First-principles data

With r2SCAN with spin–orbit coupling, we obtain for Li4PdSnO6 in C2 a valence-band spin splitting of 18 meV and a conduction-electron spin splitting of 0.00 meV.
Calculations on La5As2O10Cl in C2/m with r2SCAN yield a first-neighbor distance r(As–O) of 1.76 Å, a first-neighbor distance r(La–O) of 2.33 Å and a first-neighbor distance r(O–Cl) of 3.33 Å.
With r2SCAN, we obtain for Ba6Sr16Ca7 in I4/mmm an E_form of 0.04 eV/atom.
Calculations on Sc4OsCl4 in C2/c with r2SCAN yield an elastic stiffness constant C11 of 72.9 GPa, an elastic stiffness constant C12 of 41.7 GPa, an elastic stiffness constant C13 of 31.3 GPa, an elastic stiffness constant C22 of 81.9 GPa, an elastic stiffness constant C23 of 30.7 GPa and an elastic stiffness constant C33 of 134 GPa.
Calculations on Ni8Ge2Si in C2/m with r2SCAN yield a bulk resistivity times mean free path along the axis where the product is largest of 13.5 ×10⁻¹⁶ Ω m².
Calculations on Ca2SiS4 in P21 with r2SCAN yield an elastic stiffness constant C11 of 87.1 GPa, an elastic stiffness constant C12 of 23.5 GPa, an elastic stiffness constant C13 of 28.5 GPa, an elastic stiffness constant C22 of 75.7 GPa, an elastic stiffness constant C23 of 20.9 GPa and an elastic stiffness constant C33 of 82.1 GPa.
Calculations on Ni2Al5 in C2/c with r2SCAN yield a L* of 84, a CIELAB red-green coordinate a* of 0.00, a CIELAB b* (+ yellow, − blue) of 1 and a C* of 1.
Calculations on C3H6CdO6 in C2/c with r2SCAN+rVV10 shifted to the HSE06 gap yield a direct absorption onset at α = 1 μm⁻¹ of 6.22 eV, a computed optical absorption onset relative to Eg of 0.19 eV, a direct absorption onset at α = 10 μm⁻¹ of 6.81 eV, an α_dir(589 nm) of 0.00 per μm and a photovoltaic efficiency limit of a 0.5 μm film from direct optical transitions of 0.0 %.
Calculations on CsRb3O2 in Pn-3m with r2SCAN+rVV10 yield an E_form of -1.12 eV/atom.
With r2SCAN+rVV10, we obtain for KLi2Bi3Se6 in C2/m an energy above the convex hull of 32 meV atom⁻¹, a cohesive energy of the solid of 3.16 eV/atom, a ρ_calc of 6.04 g/cc and a ΔHf (incl. SOC) of -0.756 eV/atom.
Calculations on CeMn2UO8 in I-4 with r2SCAN+U yield a computed bandgap energy of 0.67 eV.
With r2SCAN+rVV10, we obtain for La4GeBi2Se in P2/m an imaginary part of the interband dielectric function at 0.5 eV of 24, an imaginary part of the interband dielectric function at 0.75 eV of 15, an imaginary part of the interband dielectric function at 1 eV of 13, an imaginary part of the interband dielectric function at 1.25 eV of 12, an imaginary part of the interband dielectric function at 1.5 eV of 11 and an imaginary part of the interband dielectric function at 2 eV of 7.6.
Calculations on Ba2CaMg3F12 in R-3m with r2SCAN yield an elastic stiffness constant C11 of 110 GPa, an elastic stiffness constant C12 of 57.7 GPa, an elastic stiffness constant C13 of 45.2 GPa, an elastic stiffness constant C33 of 110 GPa, an elastic stiffness constant C44 of 24.0 GPa and an elastic stiffness constant C14 of 0.1 GPa.
With r2SCAN+U, we obtain for BiMn2PtO8 in Cmmm a density of states at the Fermi energy including spin-orbit interaction of 0.09 per eV per atom.
With r2SCAN, we obtain for Hf5Co2In4 in Pbam an average partial charge on hafnium by Bader partitioning of 1.16 e, an average partial charge on cobalt by Bader partitioning of -1.44 e and an average partial charge on indium by Bader partitioning of -0.73 e.
With r2SCAN, we obtain for Sc3Ru3SiP2 in P-62m (remark: metallic, and in good metals electrons carry most of the heat) a K/μ of 1.70, a longitudinal speed of sound of 7.08 km/s, a speed of sound (transverse waves) of 4.06 km/s, a mean sound speed of 4.51 km/s, a θD of 544 K and a minimum phonon thermal conductivity of 1.4 W/(m K).